Computed values

antiperovskite Ti3TlN(100) | r2SCAN (remark: on the Ti2N side of (100), nearest to Ti) | r2SCAN activation energy for dissociation of adsorbed H2O 0.26 eV | r2SCAN transition-state energy for H2O dissociation -0.463 eV
Ge7AsF32 in No. 217 | optB86b-vdW (remark: the magnetic order is undecided) | magnetic moment per atom 0.0 μB per atom
Zr2Se3 in C2/m | r2SCAN | elongation of the equilibrium crystal shape 1.1 | equilibrium morphology flatness 1.06 | proportion of the equilibrium particle surface occupied by the dominant facet type 34 % | average surface energy γ_avg of the Wulff particle 0.54 J m-2 | 5 nm particle formation energy -1.472 eV atom⁻¹ | sphericity Ψ of the equilibrium particle shape 0.88
Ba2Cu2ZrSe5 in No. 12 | an optimally tuned hybrid (PBE-based, with a spin-orbit correction) | calculated smallest vertical gap minus fundamental gap at the optimally tuned hybrid level 0.23 eV
BiGaTeO6 in No. 149 | the study of doping limits (r2SCAN+rVV10, against HSE06's band edges) | EC − EF at the n-type doping limit 1.14 eV | p-type doping limit above the VBM 0.60 eV
Ag8Cu8Hg7MnGe8S32 in No. 82 | r2SCANh (remark: the magnetic order is undecided) | site magnetic moment (max.) 4.33 μB | magnetization 0.04 T
Li2CuSn(110) in No. 216 | r2SCAN | E_vac − EF 4.0 eV
CaSbS2Br(100) in No. 12 | r2SCAN+rVV10 | surface energy 0.4 J m-2
Cd5SeS4(100) in No. 36 | r2SCAN+rVV10 | surface energy 0.5 J m-2
Cd3TeS2 in No. 43 | HSE06 | mean atomic volume 28 A^3/atom
Sr2Zn3As2O2 in No. 139 | r2SCAN, from the elastic constants | polycrystalline P-wave velocity VP 4.86 km/s | polycrystalline transverse sound velocity 2.83 km/s | elastic Debye temperature 357 K
MgAl2GeN4 in No. 121 | derived from HSE06, and from the study of doping limits (r2SCAN+rVV10, against HSE06's band edges) | Fermi energy range ΔEF between the two doping limits 1.12 eV
Hf2ZrGe2(310) in No. 127 | r2SCAN | E_vac − EF 3.9 eV
MnGaAl in No. 38 | r2SCAN | mean energy for a set of vacant lattice sites 1.80 eV
TaRu2(100) in No. 62 | r2SCAN | surface energy 3.0 J m-2
CuZnAuSnSe4(101) in No. 82 | r2SCAN+rVV10 (remark: perhaps lowered by a distortion) | surface energy 0.4 J m-2
Y2RhGa in P21/m | r2SCAN | theoretical density 6.46 g/cm^3 | energy above the convex hull of competing phases 43 meV per atom | E_coh 4.91 eV atom⁻¹ | total DOS at the Fermi energy 0.87 per eV per atom
defect chalcopyrite zinc indium selenide | r2SCAN+rVV10, for its lowest face | surface formation energy per unit area 0.62 J m-2 | surface ionization energy 6.08 eV
Cu2HgSiSeS3 in Cm | HSE06 | mean atomic volume 20 A^3/atom
Cu2ZnSiTe4(110) in No. 82 | r2SCAN+rVV10 | surface energy 0.6 J m-2
Fe64Si63As in No. 221 | r2SCAN | theoretical density 6.91 g/cm^3 | energy above the convex hull of competing phases 24 meV per atom | E_coh 4.90 eV atom⁻¹ | total DOS at the Fermi energy 0.16 per eV per atom
YScO2(0001) in No. 166 | PBEsol | surface energy 1.2 J m-2
Sc3SiTe2 in No. 12 | r2SCAN+rVV10 | elongation of the equilibrium crystal shape 1 | equilibrium morphology flatness 1.001 | proportion of the equilibrium particle surface occupied by the dominant facet type 66 % | average surface energy γ_avg of the Wulff particle 0.73 J m-2 | 5 nm particle formation energy -1.055 eV atom⁻¹ | sphericity Ψ of the equilibrium particle shape 0.81
HfSi2O6(001) in No. 136 | r2SCAN | E_vac − E_VBM 7.0 eV